Computed values

When the reaction Si-H + HF → Si-F + H2 of one molecule with one Si-H bond in amorphous hydrogenated silicon with 10 at.% hydrogen content (simulated as H₁₂Si₁₀₈) (at one 1.49 Å bond picked for a low transition state, with the attacked Si bonded to H at 1.49, H at 1.49, Si at 2.30 and Si at 2.30 Å, and the leaving H to Si at 1.49 Å, the 1st of 2 such) is calculated with transition-state theory on r2SCAN+rVV10 (remark: not checked against measurements; a learned potential made the glass; other bonds change too; some cells of the glass have a lower form; the highest of 2 saddles; no tunnelling or back reaction), the log10 of the rate per bond in s⁻¹ (in equilibrium with the gas at 1 bar, 400 °C) is -1.1 and the log10 of the rate per bond in s⁻¹ (in equilibrium with the gas at 1 bar, 900 °C) is 1.8.